At the r²SCAN level, an O atom (bonded to 3 In and 1 Zn; 3.99 Å from the defect) at an O vacancy holding two H (charge +2; as one H on metal and a hydroxyl; the missing O was bonded to 3 In and 1 Zn; nearest metals In at 1.9 Å, In at 2.3 Å, Zn at 2.6 Å, In at 2.8 Å and In at 3.4 Å) in non-crystalline In–Ga–Zn oxide with [In]:[Ga]:[Zn] = 10:1:1 (remark: such values missed their lab check; a learned potential made the glass) shows a ¹⁷O quadrupole coupling C_Q (eQV_zz/h) of -1.18 MHz and an EFG asymmetry parameter η of 0.58.